{"formula": "FeCo4", "sg": "I4/m", "case": "dilute Li solute", "xc": "DFT (r2SCAN)", "heat of solution of Li [eV]": 0.33, "heat of solution of Li at saturation [eV]": 0.33, "change of volume by one atom of Li [Å³]": -1.1}